First-principles data

r2SCAN+rVV10 run on free-standing β-Ga2O3 (001) slab (C2/m phase) with 2 cation layers, indexed on a 12.2 × 3.0 × 5.8 Å cell, bare (remark: not checked against measurements; the film left that phase as it relaxed, and what it became depends on the search; the k-mesh can miss a band edge) finished: ionization energy averaged over both surfaces = 7.09 eV, electron affinity referenced to the mean vacuum level of the two surfaces = 5.13 eV, computed VBM–CBM gap (counting any surface states) = 1.97 eV
HSE06 on r2SCAN+rVV10 geometries run on a free-standing (100) film of 5 cation layers cut from cubic (Fm-3m) ZrO2, bare, held to its symmetry (remark: this method missed its lab check; keeps its phase only while its symmetry is held; the k-mesh can miss a band edge) finished: IE from the bulk valence band edge (two-face mean) = 8.66 eV
HSE06 on r2SCAN+rVV10 geometries run on a free-standing (0001) film of 6 cation layers cut from layered hexagonal (P63/mmc) ZnO, indexed on a 3.4 × 3.4 × 4.4 Å cell, bare (remark: not checked against measurements; the k-mesh can miss a band edge) finished: ionization energy averaged over both surfaces = 6.48 eV, electron affinity referenced to the mean vacuum level of the two surfaces = 3.56 eV, computed VBM–CBM gap (counting any surface states) = 2.92 eV
r2SCAN+rVV10 run on t-HfO2 (100) slab in vacuum (P42/nmc, 8 cation layers), indexed on a 3.6 × 3.6 × 5.2 Å cell, with 5 H2O taken up on each face per 37 Å² cell (remark: not checked against measurements; it may have no barrier to the lower form; some molecules are loosely bound and turn easily; sensitive to the arrangement of H; only metastable; the k-mesh can miss a band edge) finished: ionization energy averaged over both surfaces = 6.09 eV, electron affinity referenced to the mean vacuum level of the two surfaces = 1.16 eV, computed VBM–CBM gap (counting any surface states) = 4.93 eV
HSE06 on r2SCAN+rVV10 geometries run on free-standing (-111) slab of monoclinic (P21/c) Hf0.5Zr0.5O2 with 2 cation layers, Hf and Zr in alternate planes, bare (remark: this method missed its lab check; the k-mesh can miss a band edge) finished: IE from the bulk valence band edge (higher-E_vac face) = 7.75 eV, ionisation energy from the bulk band edge (face with the lower vacuum level) = 7.69 eV
HSE06 on r2SCAN+rVV10 geometries run on free-standing θ-Al2O3(100) slab (C2/m) with 6 cation layers, indexed on a 11.8 × 2.9 × 5.6 Å cell, bare (remark: not checked against measurements; the k-mesh can miss a band edge) finished: ionization energy averaged over both surfaces = 7.90 eV, electron affinity referenced to the mean vacuum level of the two surfaces = 1.73 eV, computed VBM–CBM gap (counting any surface states) = 6.17 eV
HSE06 on r2SCAN+rVV10 geometries run on a free-standing (101) film of 5 cation layers cut from rutile (P42/mnm) TiO2, bare (remark: not checked against measurements; the k-mesh can miss a band edge) finished: ionization energy averaged over both surfaces = 7.62 eV, electron affinity referenced to the mean vacuum level of the two surfaces = 4.07 eV, computed VBM–CBM gap (counting any surface states) = 3.55 eV
r2SCAN+rVV10 run on free-standing rock-salt (Fm-3m) MgO(110) slab with 5 cation layers, bare (remark: the same calculation in HSE06 missed its lab check; the k-mesh can miss a band edge) finished: IE from the bulk valence band edge (two-face mean) = 6.14 eV
HSE06 on r2SCAN+rVV10 geometries run on free-standing rock-salt (Fm-3m) AlN(100) slab with 6 cation layers, bare (remark: not checked against measurements; the k-mesh can miss a band edge) finished: ionization energy averaged over both surfaces = 5.37 eV, electron affinity referenced to the mean vacuum level of the two surfaces = 1.00 eV, computed VBM–CBM gap (counting any surface states) = 4.36 eV
r2SCAN+rVV10 run on free-standing GeO2(110) thin film (rutile, P42/mnm, 4 cation layers), at -2% biaxial strain, bare (remark: the same calculation in HSE06 missed its lab check; the k-mesh can miss a band edge) finished: IE from the bulk valence band edge (two-face mean) = 8.78 eV
HSE06 on r2SCAN+rVV10 geometries run on wurtzite GaN (10-10) slab model (space group P63mc, 4 cation layers, no substrate), bare (remark: this method missed its lab check; the k-mesh can miss a band edge) finished: IE from the bulk valence band edge (two-face mean) = 6.47 eV
r2SCAN+rVV10 run on t-HfO2 (101) slab in vacuum (P42/nmc, 6 cation layers), indexed on a 3.6 × 3.6 × 5.2 Å cell, bare, doped with 2 Dy for Hf and 1 O vacancy per 45 Å² cell, dopants in the middle layers (remark: not checked against measurements; the doped film is only metastable; the k-mesh can miss a band edge; 4f levels left out) finished: IP (surface with the higher vacuum level) = 7.16 eV, IP (surface with the lower vacuum level) = 6.75 eV, electron affinity (E_vac − E_C), higher-E_vac face = 2.76 eV, electron affinity (E_vac − E_C), lower-E_vac surface = 2.35 eV, computed VBM–CBM gap (counting any surface states) = 4.40 eV